Dy2Hg2Sn [P4/mbm] / GGA-PBEsol / volume: 24.6 Å³ per atom
SrBi [Fm-3m] / r²SCAN (remark: the magnetic order is undecided) / largest atomic moment: 0.27 μB / magnetisation: 0.07 T / size of the spin polarisation at Fermi level: 49 % / lead of parallel spins over the best other order: -2.7 meV per magnetic atom
LiDyRhBi [F-43m] / r²SCAN / volume: 19.0 Å³ per atom
Pa2O2N [P-3m1] / r²SCAN / net magnetic moment: 0.00 μB per atom
Li7Ge2 [P-3m1] / r²SCAN / formation energy: -0.35 eV per atom
ZrNiAl5 [P4/mmm] / r²SCAN / phonon-limited resistivity at 300 K along the best direction in r2SCAN: 14.68 μΩ cm / ratio of the highest to the lowest resistivity by direction in r2SCAN: 2.18 / phonon-limited resistivity at 77 K by Ziman's formula in r2SCAN: 2.01 μΩ cm / rise of the phonon-limited resistivity with temperature at 300 K in r2SCAN: 0.38 % per K / Drude lifetime of the electrons at 300 K in r2SCAN: 11.9 fs / plasma energy in r2SCAN: 4.80 eV
BaNH [I4mm] / GGA-PBEsol / density: 5.02 g/cm³
ZnBe2I4Br2 [Ibam] / G0W0 with spin-orbit coupling / computed band gap: 5.42 eV